Relaxed structures from a DFT study of the reaction Zr-O-H* + GaMe3 → Zr-O-GaMe2* + CH4 (next cycle's ligand exchange; following O-H* + ZrCl4 → O-ZrCl3* + HCl and then O-ZrCl3* + H2O → O-ZrCl2(OH)* + HCl and then O-ZrCl2(OH)* + H2O → O-ZrCl(OH)2* + HCl and then O-ZrCl(OH)2* + H2O → O-Zr(OH)3* + HCl; the grafted Zr is bonded to one O and one OH of the surface) on α-cristobalite SiO2(101) with 4.9 single silanols per nm²

They can include metastable forms, forms that only their symmetry keeps from distorting, and reference structures, such as a clean host or a free molecule. Many lattices were held, and may come from another functional. Learned potentials proposed many of the starting structures, and made any amorphous part.

A slab (2 C, 1 Ga, 23 H, 67 O, 32 Si and 1 Zr atoms), relaxed in r2SCAN+rVV10 with the first 40 atoms held:
126
Lattice="12.8567 0 0 -2.0524 12.6918 0 0 0 27.5" pbc="T T F"
H 7.08 2.814 6
H 3.353 5.987 6
H -0.375 9.16 6
H 8.755 12.333 6
H 1.73 0.184 6.474
H 10.859 3.357 6.474
H 7.132 6.53 6.474
H 3.405 9.703 6.474
O 5.86 1.102 7.332
O 2.133 4.275 7.332
O 11.262 7.448 7.332
O 7.535 10.621 7.332
Si 6.589 2.542 7.355
Si 2.862 5.715 7.355
Si -0.866 8.888 7.355
Si 8.264 12.061 7.355
Si 2.254 0.294 7.843
O 9.266 0.518 7.774
Si 11.383 3.467 7.843
O 5.539 3.691 7.774
Si 7.656 6.64 7.843
O 1.812 6.864 7.774
Si 3.929 9.813 7.843
O 10.942 10.037 7.774
O 0 2.816 7.898
O 9.129 5.989 7.898
O 5.402 9.162 7.898
O 1.675 12.335 7.898
Si 5.232 0.017 8.345
O 2.383 1.84 8.29
Si 1.505 3.19 8.345
O 11.512 5.013 8.29
Si 10.634 6.363 8.345
O 7.785 8.186 8.29
Si 6.907 9.536 8.345
O 4.058 11.358 8.29
O 7.806 2.577 8.414
O 4.078 5.75 8.414
O 0.351 8.923 8.414
O 9.48 12.096 8.414
Si 1.648 8.063 8.849
Si 10.778 11.239 8.848
Si 9.108 1.72 8.85
O 10.409 2.675 8.866
Si 5.377 4.895 8.857
O 6.683 5.846 8.864
O 2.952 9.019 8.868
O -0.773 12.19 8.866
O 5.255 0.65 9.835
O 1.553 3.824 9.827
O 10.642 7.003 9.828
O 6.947 10.149 9.837
O 8.932 1.134 10.35
O 1.426 7.456 10.327
O 10.547 10.665 10.337
O 5.179 4.349 10.365
O 0.106 2.132 11.212
O 1.754 11.656 11.214
Si 4.582 0.383 11.275
Si 0.887 3.552 11.266
O 9.217 5.338 11.266
Si 10.001 6.756 11.288
O 5.499 8.47 11.265
Si 6.305 9.868 11.285
O -0.147 4.745 11.6
O 5.286 11.092 11.61
O 3.593 1.59 11.663
O 8.991 7.961 11.657
Si 9.437 1.358 11.873
Si 5.671 4.54 11.9
Si 1.933 7.644 11.851
Si 11.078 10.854 11.853
O 3.404 7.018 12.046
O -0.321 10.182 12.002
O 10.902 0.736 12.128
O 7.14 3.9 12.095
O 2.064 9.214 12.216
O -1.616 12.415 12.24
O 9.528 2.917 12.255
O 5.785 6.091 12.339
Si 1.208 10.582 12.31
O 5.759 0.357 12.404
Si 12.458 1.099 12.359
O 2.029 3.551 12.411
Si 8.677 4.289 12.382
O 11.182 6.749 12.391
Si 4.917 7.459 12.409
O 7.445 9.907 12.427
Si -0.37 5.868 12.749
Si 5.075 12.259 12.691
O 8.379 0.564 12.823
Si 3.37 2.731 12.805
O 4.638 3.733 12.847
O 0.907 6.86 12.823
Si 8.8 9.09 12.811
O 10.045 10.116 12.843
O -0.17 1.787 13.822
O 5.109 8.169 13.842
O 1.425 11.232 13.768
O 8.82 4.922 13.869
H 0.733 1.741 14.169
O -0.692 5.139 14.168
H 9.713 5.105 14.189
O 4.786 11.518 14.162
O 3.058 2.08 14.252
H -0.418 4.217 14.257
O 8.695 8.46 14.294
H 5.235 10.665 14.295
H 4.406 8.563 14.431
H 7.998 7.816 14.453
H 3.754 1.583 14.734
H 0.529 8.331 15.146
Zr 2.73 11.293 15.23
O 3.521 9.533 15.457
O 4.987 0.561 15.641
H 1.137 6.772 15.706
H 5.603 1.177 16.043
C 0.888 7.787 16.024
H 0.063 7.716 16.739
Ga 2.413 8.71 16.814
O 1.723 10.69 16.919
H 0.995 11.037 17.438
H 4.005 7.484 18.379
C 3.445 8.421 18.442
H 4.157 9.234 18.594
H 2.791 8.36 19.315

A slab (2 C, 1 Ga, 23 H, 67 O, 32 Si and 1 Zr atoms), relaxed in r2SCAN+rVV10 with the first 40 atoms held:
126
Lattice="12.8567 0 0 -2.0524 12.6918 0 0 0 27.5" pbc="T T F"
H 7.08 2.814 6
H 3.353 5.987 6
H -0.375 9.16 6
H 8.755 12.333 6
H 1.73 0.184 6.474
H 10.859 3.357 6.474
H 7.132 6.53 6.474
H 3.405 9.703 6.474
O 5.86 1.102 7.332
O 2.133 4.275 7.332
O 11.262 7.448 7.332
O 7.535 10.621 7.332
Si 6.589 2.542 7.355
Si 2.862 5.715 7.355
Si -0.866 8.888 7.355
Si 8.264 12.061 7.355
Si 2.254 0.294 7.843
O 9.266 0.518 7.774
Si 11.383 3.467 7.843
O 5.539 3.691 7.774
Si 7.656 6.64 7.843
O 1.812 6.864 7.774
Si 3.929 9.813 7.843
O 10.942 10.037 7.774
O 0 2.816 7.898
O 9.129 5.989 7.898
O 5.402 9.162 7.898
O 1.675 12.335 7.898
Si 5.232 0.017 8.345
O 2.383 1.84 8.29
Si 1.505 3.19 8.345
O 11.512 5.013 8.29
Si 10.634 6.363 8.345
O 7.785 8.186 8.29
Si 6.907 9.536 8.345
O 4.058 11.358 8.29
O 7.806 2.577 8.414
O 4.078 5.75 8.414
O 0.351 8.923 8.414
O 9.48 12.096 8.414
Si 9.108 1.721 8.849
Si 1.648 8.063 8.849
Si 10.778 11.239 8.848
O 10.409 2.676 8.866
Si 5.377 4.895 8.857
O 6.682 5.846 8.864
O 2.952 9.02 8.867
O -0.773 12.19 8.866
O 5.255 0.654 9.833
O 1.552 3.826 9.826
O 10.641 7.005 9.827
O 6.942 10.147 9.838
O 8.935 1.135 10.348
O 1.427 7.459 10.328
O 10.547 10.665 10.337
O 5.18 4.347 10.364
O 0.103 2.139 11.214
O 1.754 11.662 11.212
Si 4.58 0.391 11.273
Si 0.884 3.559 11.265
O 9.204 5.351 11.264
Si 9.996 6.764 11.286
O 5.485 8.485 11.284
Si 6.3 9.878 11.289
O -0.148 4.753 11.597
O 5.29 11.11 11.613
O 3.59 1.598 11.661
O 8.991 7.974 11.651
Si 9.44 1.369 11.87
Si 5.671 4.544 11.899
Si 1.93 7.649 11.853
Si 11.078 10.857 11.853
O -0.32 10.187 12.004
O 10.901 0.743 12.133
O 7.139 3.902 12.099
O 3.399 7.02 12.054
O 9.535 2.93 12.242
O 2.064 9.22 12.216
O -1.617 12.419 12.237
O 5.785 6.097 12.33
Si 1.209 10.589 12.309
O 5.756 0.369 12.402
Si 12.458 1.103 12.36
O 2.026 3.559 12.409
Si 8.675 4.296 12.38
O 11.174 6.752 12.391
Si 4.912 7.459 12.418
O 7.443 9.916 12.43
Si -0.375 5.874 12.748
Si 5.076 12.278 12.691
O 8.377 0.586 12.823
Si 3.367 2.739 12.803
O 4.635 3.741 12.846
O 0.898 6.871 12.823
Si 8.797 9.098 12.81
O 10.045 10.121 12.845
O -0.166 1.787 13.824
O 1.426 11.245 13.764
O 8.821 4.921 13.869
O 5.106 8.14 13.866
H 0.739 1.743 14.168
O 3.053 2.089 14.249
O -0.696 5.144 14.166
H 9.714 5.107 14.188
O 4.789 11.55 14.168
H -0.414 4.225 14.259
O 8.69 8.463 14.291
H 5.244 10.706 14.325
H 4.412 8.57 14.436
H 7.966 7.851 14.459
H 3.756 1.605 14.736
H 0.522 8.386 15.177
Zr 2.729 11.332 15.228
O 3.534 9.582 15.469
O 4.993 0.602 15.626
H 1.201 6.833 15.665
H 5.618 1.217 16.015
C 0.915 7.823 16.028
H 0.105 7.69 16.75
Ga 2.418 8.772 16.829
O 1.715 10.745 16.917
H 0.974 11.082 17.423
H 4.022 7.572 18.398
C 3.446 8.498 18.462
H 4.144 9.323 18.619
H 2.79 8.424 19.333

A slab (2 C, 1 Ga, 23 H, 67 O, 32 Si and 1 Zr atoms), relaxed in r2SCAN+rVV10 with the first 40 atoms held:
126
Lattice="12.8567 0 0 -2.0524 12.6918 0 0 0 27.5" pbc="T T F"
H 7.08 2.814 6
H 3.353 5.987 6
H -0.375 9.16 6
H 8.755 12.333 6
H 1.73 0.184 6.474
H 10.859 3.357 6.474
H 7.132 6.53 6.474
H 3.405 9.703 6.474
O 5.86 1.102 7.332
O 2.133 4.275 7.332
O 11.262 7.448 7.332
O 7.535 10.621 7.332
Si 6.589 2.542 7.355
Si 2.862 5.715 7.355
Si -0.866 8.888 7.355
Si 8.264 12.061 7.355
Si 2.254 0.294 7.843
O 9.266 0.518 7.774
Si 11.383 3.467 7.843
O 5.539 3.691 7.774
Si 7.656 6.64 7.843
O 1.812 6.864 7.774
Si 3.929 9.813 7.843
O 10.942 10.037 7.774
O 0 2.816 7.898
O 9.129 5.989 7.898
O 5.402 9.162 7.898
O 1.675 12.335 7.898
Si 5.232 0.017 8.345
O 2.383 1.84 8.29
Si 1.505 3.19 8.345
O 11.512 5.013 8.29
Si 10.634 6.363 8.345
O 7.785 8.186 8.29
Si 6.907 9.536 8.345
O 4.058 11.358 8.29
O 7.806 2.577 8.414
O 4.078 5.75 8.414
O 0.351 8.923 8.414
O 9.48 12.096 8.414
Si 9.109 1.721 8.848
Si 1.65 8.063 8.848
Si 10.778 11.238 8.849
O 10.409 2.677 8.865
Si 5.377 4.893 8.855
O 6.68 5.848 8.864
O 2.952 9.021 8.867
O -0.773 12.191 8.866
O 5.252 0.661 9.829
O 1.546 3.832 9.825
O 10.641 7.013 9.823
O 6.921 10.152 9.838
O 8.946 1.132 10.346
O 1.445 7.451 10.327
O 10.559 10.66 10.339
O 5.182 4.318 10.351
O 0.117 2.153 11.232
O 1.77 11.678 11.234
Si 4.584 0.413 11.273
Si 0.891 3.577 11.272
O 9.198 5.374 11.265
Si 9.993 6.784 11.282
O 5.469 8.521 11.324
Si 6.293 9.908 11.301
O -0.139 4.772 11.611
O 8.991 7.997 11.642
O 5.293 11.146 11.638
O 3.581 1.613 11.653
Si 1.953 7.65 11.85
Si 9.463 1.386 11.861
Si 5.689 4.525 11.878
Si 11.096 10.857 11.853
O -0.299 10.193 12.008
O 10.918 0.748 12.131
O 7.156 3.88 12.08
O 3.417 7.015 12.067
O 9.571 2.952 12.21
O 2.095 9.224 12.192
O -1.601 12.421 12.226
O 5.816 6.085 12.266
Si 1.233 10.586 12.312
O 5.767 0.426 12.394
Si 12.475 1.105 12.368
O 2.042 3.589 12.408
Si 8.686 4.299 12.369
O 11.176 6.778 12.382
Si 4.94 7.436 12.425
O 7.456 9.954 12.42
Si -0.372 5.905 12.749
Si 5.083 12.334 12.698
O 8.393 0.629 12.824
Si 3.373 2.752 12.799
O 4.653 3.739 12.844
O 0.904 6.899 12.824
Si 8.798 9.118 12.804
O 10.064 10.122 12.849
O -0.146 1.766 13.839
O 1.468 11.202 13.783
O 8.819 4.906 13.866
O 5.18 8.004 13.911
H 0.763 1.735 14.172
O 3.043 2.098 14.242
H 9.707 5.109 14.187
O -0.715 5.204 14.176
O 4.782 11.661 14.193
H -0.357 4.323 14.336
O 8.659 8.479 14.281
H 7.881 7.936 14.449
H 4.566 8.58 14.442
H 5.272 10.859 14.432
H 3.713 1.586 14.739
Zr 2.748 11.274 15.265
H 1.05 7.734 15.445
O 3.78 9.636 15.475
O 4.881 0.527 15.744
H 2.34 6.55 15.653
H 5.483 1.142 16.169
C 1.744 7.307 16.172
H 1.164 6.803 16.949
Ga 2.904 8.688 16.907
O 1.769 10.463 16.882
H 1.027 10.698 17.442
H 4.803 8.125 18.506
C 3.956 8.816 18.545
H 4.349 9.827 18.672
H 3.358 8.562 19.423

A slab (2 C, 1 Ga, 23 H, 67 O, 32 Si and 1 Zr atoms), relaxed in r2SCAN+rVV10 with the first 40 atoms held:
126
Lattice="12.8567 0 0 -2.0524 12.6918 0 0 0 27.5" pbc="T T F"
H 7.08 2.814 6
H 3.353 5.987 6
H -0.375 9.16 6
H 8.755 12.333 6
H 1.73 0.184 6.474
H 10.859 3.357 6.474
H 7.132 6.53 6.474
H 3.405 9.703 6.474
O 5.86 1.102 7.332
O 2.133 4.275 7.332
O 11.262 7.448 7.332
O 7.535 10.621 7.332
Si 6.589 2.542 7.355
Si 2.862 5.715 7.355
Si -0.866 8.888 7.355
Si 8.264 12.061 7.355
Si 2.254 0.294 7.843
O 9.266 0.518 7.774
Si 11.383 3.467 7.843
O 5.539 3.691 7.774
Si 7.656 6.64 7.843
O 1.812 6.864 7.774
Si 3.929 9.813 7.843
O 10.942 10.037 7.774
O 0 2.816 7.898
O 9.129 5.989 7.898
O 5.402 9.162 7.898
O 1.675 12.335 7.898
Si 5.232 0.017 8.345
O 2.383 1.84 8.29
Si 1.505 3.19 8.345
O 11.512 5.013 8.29
Si 10.634 6.363 8.345
O 7.785 8.186 8.29
Si 6.907 9.536 8.345
O 4.058 11.358 8.29
O 7.806 2.577 8.414
O 4.078 5.75 8.414
O 0.351 8.923 8.414
O 9.48 12.096 8.414
Si 9.109 1.721 8.847
Si 1.65 8.062 8.849
Si 10.779 11.238 8.849
O 10.409 2.678 8.866
Si 5.377 4.893 8.854
O 6.68 5.848 8.865
O 2.951 9.022 8.867
O -0.773 12.191 8.867
O 5.251 0.662 9.828
O 1.545 3.833 9.824
O 10.64 7.013 9.823
O 6.919 10.155 9.837
O 8.949 1.131 10.345
O 1.451 7.45 10.329
O 10.56 10.659 10.339
O 5.184 4.318 10.351
O 0.107 2.168 11.238
O 1.759 11.692 11.241
Si 4.579 0.423 11.273
Si 0.886 3.588 11.273
O 9.188 5.39 11.276
Si 9.991 6.796 11.284
O 5.463 8.533 11.328
Si 6.288 9.92 11.298
O 3.581 1.628 11.647
O -0.137 4.79 11.608
O 8.994 8.016 11.637
O 5.29 11.159 11.633
Si 9.464 1.394 11.859
Si 5.688 4.531 11.878
Si 1.955 7.659 11.853
Si 11.094 10.864 11.853
O -0.303 10.198 12.019
O 10.915 0.754 12.14
O 7.153 3.884 12.087
O 3.417 7.025 12.085
O 9.572 2.961 12.197
O 2.095 9.234 12.185
O -1.601 12.43 12.216
O 5.818 6.093 12.257
Si 1.23 10.593 12.317
O 5.762 0.436 12.393
Si 12.474 1.111 12.37
O 2.037 3.598 12.41
Si 8.684 4.305 12.373
O 11.173 6.789 12.386
Si 4.944 7.444 12.428
O 7.451 9.969 12.418
Si 5.08 12.347 12.694
O 8.389 0.643 12.822
Si 3.37 2.764 12.797
O 4.648 3.753 12.845
Si -0.373 5.92 12.75
O 0.902 6.915 12.829
Si 8.792 9.133 12.802
O 10.059 10.135 12.852
O -0.142 1.76 13.845
O 1.467 11.199 13.791
O 8.82 4.894 13.875
O 5.198 8.005 13.916
H 0.77 1.732 14.17
O 3.043 2.104 14.238
H 9.708 5.108 14.191
O -0.713 5.217 14.177
O 4.786 11.675 14.19
H -0.331 4.349 14.35
O 8.637 8.489 14.275
H 7.828 7.992 14.443
H 4.589 8.59 14.442
H 5.274 10.87 14.426
H 3.716 1.59 14.731
Zr 2.758 11.284 15.264
H 1.044 7.756 15.507
O 3.799 9.65 15.468
H 2.368 6.598 15.612
O 4.888 0.544 15.723
H 5.509 1.164 16.11
C 1.779 7.319 16.187
Ga 2.942 8.704 16.913
O 1.806 10.48 16.899
H 1.246 6.774 16.969
H 1.089 10.726 17.485
H 4.828 8.114 18.519
C 4.008 8.836 18.541
H 4.438 9.835 18.639
H 3.405 8.63 19.43

A slab (2 C, 1 Ga, 23 H, 67 O, 32 Si and 1 Zr atoms), relaxed in r2SCAN+rVV10 with the first 40 atoms held:
126
Lattice="12.8567 0 0 -2.0524 12.6918 0 0 0 27.5" pbc="T T F"
H 7.08 2.814 6
H 3.353 5.987 6
H -0.375 9.16 6
H 8.755 12.333 6
H 1.73 0.184 6.474
H 10.859 3.357 6.474
H 7.132 6.53 6.474
H 3.405 9.703 6.474
O 5.86 1.102 7.332
O 2.133 4.275 7.332
O 11.262 7.448 7.332
O 7.535 10.621 7.332
Si 6.589 2.542 7.355
Si 2.862 5.715 7.355
Si -0.866 8.888 7.355
Si 8.264 12.061 7.355
Si 2.254 0.294 7.843
O 9.266 0.518 7.774
Si 11.383 3.467 7.843
O 5.539 3.691 7.774
Si 7.656 6.64 7.843
O 1.812 6.864 7.774
Si 3.929 9.813 7.843
O 10.942 10.037 7.774
O 0 2.816 7.898
O 9.129 5.989 7.898
O 5.402 9.162 7.898
O 1.675 12.335 7.898
Si 5.232 0.017 8.345
O 2.383 1.84 8.29
Si 1.505 3.19 8.345
O 11.512 5.013 8.29
Si 10.634 6.363 8.345
O 7.785 8.186 8.29
Si 6.907 9.536 8.345
O 4.058 11.358 8.29
O 7.806 2.577 8.414
O 4.078 5.75 8.414
O 0.351 8.923 8.414
O 9.48 12.096 8.414
Si 9.104 1.722 8.841
Si 10.779 11.24 8.85
O 10.41 2.671 8.868
Si 5.379 4.893 8.854
O 6.68 5.85 8.864
Si 1.65 8.062 8.852
O 2.952 9.021 8.868
O -0.771 12.19 8.868
O 5.245 0.63 9.843
O 1.569 3.825 9.826
O 10.646 7.01 9.826
O 6.948 10.155 9.834
O 8.876 1.132 10.326
O 5.202 4.312 10.349
O 1.449 7.463 10.338
O 10.564 10.685 10.351
O 0.134 2.149 11.219
Si 4.61 0.404 11.308
Si 0.927 3.562 11.28
O 9.246 5.346 11.28
Si 10.024 6.765 11.294
O 5.492 8.505 11.286
Si 6.308 9.896 11.286
O 1.79 11.671 11.332
O -0.111 4.755 11.608
O 5.301 11.125 11.615
O 3.619 1.61 11.681
O 9.015 7.971 11.669
Si 9.456 1.347 11.818
O 10.913 0.676 11.949
Si 5.718 4.517 11.873
Si 1.966 7.639 11.862
Si 11.09 10.873 11.868
O -0.309 10.203 12.034
O 7.186 3.872 12.076
O 3.44 7.021 12.06
O 9.594 2.904 12.2
O 5.85 6.082 12.248
O 2.082 9.206 12.246
Si 12.429 1.106 12.319
O -1.618 12.429 12.294
O 5.809 0.41 12.412
O 2.07 3.567 12.42
Si 8.724 4.262 12.371
O 11.219 6.768 12.384
Si 4.97 7.428 12.395
O 7.459 9.93 12.419
Si 1.224 10.57 12.379
Si 5.114 12.292 12.704
O 8.433 0.581 12.822
Si 3.408 2.748 12.833
O 4.682 3.752 12.843
Si -0.342 5.875 12.756
O 0.944 6.857 12.841
Si 8.803 9.105 12.812
O 10.06 10.121 12.859
O 12.516 1.862 13.758
O 8.869 4.85 13.873
O 5.231 8.013 13.876
O 1.382 11.12 13.891
H 9.763 5.031 14.193
O -0.686 5.149 14.17
O 4.843 11.598 14.183
O 3.154 2.112 14.287
H -0.373 4.241 14.273
O 8.668 8.488 14.299
H 4.627 8.578 14.408
H 5.38 10.831 14.427
H -0.002 1.35 14.504
H 7.896 7.937 14.471
H -1.149 8.528 14.521
H 3.872 1.657 14.779
H 10.68 12.034 15.068
H 1.414 0.283 15.214
H 0.47 8.172 15.173
C -0.476 8.682 15.366
Zr 2.735 11.349 15.387
O 5.083 0.63 15.636
H 5.887 1.155 15.62
O 3.887 9.662 15.591
Ga -0.186 10.57 15.692
C -1.267 12.191 15.651
H -0.935 8.228 16.249
H 3.609 9.03 16.262
O 1.396 10.926 16.639
H -1.533 12.481 16.671
